First-principles data

α-quartz SiO2(0001) with 9.7 geminal silanols per nm², reaction O-H* + SiMe3(NMe2) → O-SiMe3* + HNMe2 (first ligand exchange), surface supercell of 1.44 nm² by r2SCAN+rVV10 → bond distance of the new Si-O bond in the product state 1.68 angstrom